Computed values

Q: What does DFT (r2SCAN) give for Ti₂RhGe₂ (space group P4/mbm)?
A: The average Bader volume of Ti is 10.9 Å³, the average Bader volume of Rh is 20.3 Å³ and the average Bader volume of Ge is 17.6 Å³.

Task: estimate the DFT (r2SCAN) result for Cr₄InGeN₂ (space group P-6m2).
Answer: average Bader volume of Cr 10.0 Å³, average Bader volume of In 22.3 Å³, average Bader volume of Ge 19.0 Å³ and average Bader volume of N 10.3 Å³

Q: What does DFT (r2SCAN) give for half-Heusler YAuSn?
A: The average Bader volume of Y is 16.2 Å³, the average Bader volume of Au is 29.4 Å³ and the average Bader volume of Sn is 29.5 Å³.

Q: What does DFT (r2SCAN) give for RhIrPd (space group Pmmn)?
A: The average Bader volume of Rh is 13.7 Å³, the average Bader volume of Ir is 14.7 Å³ and the average Bader volume of Pd is 14.4 Å³.

Task: estimate the DFT (r2SCAN) result for Y3Cu (space group P4/mmm).
Answer: average Bader volume of Y 26.9 Å³ and average Bader volume of Cu 28.5 Å³

Task: estimate the DFT (r2SCAN) result for Mn5Rh6Ga (space group Immm).
Answer: average Bader volume of Mn 10.4 Å³, average Bader volume of Rh 17.3 Å³ and average Bader volume of Ga 11.3 Å³

Q: What does DFT (r2SCAN) give for Ta₂W₂O₁₁ (space group C2)?
A: The average Bader volume of Ta is 10.9 Å³, the average Bader volume of W is 8.8 Å³ and the average Bader volume of O is 16.0 Å³.

Task: estimate the DFT (r2SCAN) result for CuRhO₂ (space group P6₃/mmc).
Answer: average Bader volume of Cu 15.1 Å³, average Bader volume of Rh 11.8 Å³ and average Bader volume of O 9.9 Å³

Task: estimate the DFT (r2SCAN) result for Zr5CBi3 (space group P63/mcm).
Answer: average Bader volume of Zr 16.4 Å³, average Bader volume of C 14.5 Å³ and average Bader volume of Bi 31.5 Å³

Q: What does DFT (r2SCAN) give for Sc8NiSn2 (space group C2/m)?
A: The average Bader volume of Sc is 15.6 Å³, the average Bader volume of Ni is 34.8 Å³ and the average Bader volume of Sn is 41.9 Å³.

Task: estimate the r²SCAN+rVV10 result for Cu₂Mo(NH₃)₄(CN)₈ (space group Fdd2).
Answer: average Bader volume of Cu 10.9 Å³, average Bader volume of Mo 10.5 Å³, average Bader volume of C 10.0 Å³, average Bader volume of N 18.8 Å³ and average Bader volume of H 4.0 Å³

Q: What does DFT (r2SCAN) give for Ag₆Cu₆Sb₄SeS₁₂ (space group I-43m)?
A: The average Bader volume of Ag is 21.6 Å³, the average Bader volume of Cu is 13.5 Å³, the average Bader volume of Sb is 24.3 Å³, the average Bader volume of Se is 22.5 Å³ and the average Bader volume of S is 24.0 Å³.

Task: estimate the r²SCAN+U result for K2UF6 (space group P-62m).
Answer: average Bader volume of K 18.2 Å³, average Bader volume of U 15.5 Å³ and average Bader volume of F 14.3 Å³

Task: estimate the DFT (r2SCAN) result for Mo6RuGa (space group Pm-3).
Answer: average Bader volume of Mo 15.2 Å³, average Bader volume of Ru 16.9 Å³ and average Bader volume of Ga 13.7 Å³

Task: estimate the r²SCAN+rVV10 result for AgMg₂SnSe₄ (space group I-42m).
Answer: average Bader volume of Ag 24.2 Å³, average Bader volume of Mg 6.9 Å³, average Bader volume of Sn 25.8 Å³ and average Bader volume of Se 39.6 Å³

Q: What does DFT (r2SCAN) give for Sc4RuIr (space group P4/mmm)?
A: The average Bader volume of Sc is 14.5 Å³, the average Bader volume of Ru is 31.1 Å³ and the average Bader volume of Ir is 32.4 Å³.

Q: What does DFT (r2SCAN) give for La3Pt2Sn4 (space group C2/m)?
A: The average Bader volume of La is 23.8 Å³, the average Bader volume of Pt is 29.7 Å³ and the average Bader volume of Sn is 29.0 Å³.

Q: What does DFT (r2SCAN) give for La₂Ni₅Al₅ (space group Pm)?
A: The average Bader volume of La is 20.6 Å³, the average Bader volume of Ni is 19.3 Å³ and the average Bader volume of Al is 11.4 Å³.

Q: What does DFT (r2SCAN) give for Y2Ge9 (space group Pmmn)?
A: The average Bader volume of Y is 16.3 Å³ and the average Bader volume of Ge is 21.7 Å³.

Q: What does DFT (r2SCAN) give for YCu₂Al (space group P6₃/mmc)?
A: The average Bader volume of Y is 15.4 Å³, the average Bader volume of Cu is 20.4 Å³ and the average Bader volume of Al is 12.9 Å³.

Q: What does DFT (r2SCAN) give for Chevrel phase LuMo₆S₈?
A: The average Bader volume of Lu is 14.9 Å³, the average Bader volume of Mo is 13.1 Å³ and the average Bader volume of S is 22.0 Å³.

Task: estimate the DFT (r2SCAN) result for Eu₂Rh₃Ga₉ (space group Cmcm).
Answer: average Bader volume of Eu 18.2 Å³, average Bader volume of Rh 19.9 Å³ and average Bader volume of Ga 15.9 Å³

Q: What does DFT (r2SCAN) give for Zr₂NbPt₉ (space group P4/mmm)?
A: The average Bader volume of Zr is 11.5 Å³, the average Bader volume of Nb is 11.9 Å³ and the average Bader volume of Pt is 17.6 Å³.

Task: estimate the r²SCAN+rVV10 result for Zn₂InGaCl₆ (space group C2/c).
Answer: average Bader volume of Zn 12.0 Å³, average Bader volume of In 29.6 Å³, average Bader volume of Ga 25.0 Å³ and average Bader volume of Cl 28.2 Å³